First-principles data

Crystal; Functional; Remark; Result
decomposition of surface-bound CH₃CH₂CH₃ to surface-bound CH₃CH₂CH₂ and hydrogen adatom on Mo(321); harmonic transition-state theory on RPBE//rev-vdW-DF2; the reactant is unbound in this method, so this means little; "log10 of the forward rate constant in s⁻¹ (200 °C) 7.4; log10 of the forward rate constant in s⁻¹ (300 °C) 8.3; log10 of the forward rate constant in s⁻¹ (400 °C) 9.0"
reaction Co(EtCp)2* → Co(cyclo[C(CHCH3)CHCHCHCH])(EtCp)* + H* on Si-terminated CoSi2(111); harmonic transition-state theory on r2SCAN+rVV10//rev-vdW-DF2; "the same calculation in rev-vdW-DF2 missed its lab check on barriers; the barrier may be too low, as DFT didn't follow the whole path"; "log10 of the forward rate constant in s⁻¹ (200 °C) 0.4; log10 of the forward rate constant in s⁻¹ (300 °C) 2.6; log10 of the forward rate constant in s⁻¹ (400 °C) 4.1; log10 of the backward rate constant in s⁻¹ (300 °C, per site at unit coverages) 1.2; log10 of the reaction probability per collision from the gas (300 °C) -0.7"